Simulation summary

Task: estimate the DFT-r2SCAN result for orthorhombic strontium nickel silver silicide (Sr2NiAgSi6) (No. 38).
Answer: formation energy from the elements -0.33 eV/atom

Task: estimate the DFT (LDA) result for hexagonal Nb1 S2 Se2 Sn1 (No. 187) (at 0.5 gigapascals).
Answer: cell volume per atom 20.3 A^3/atom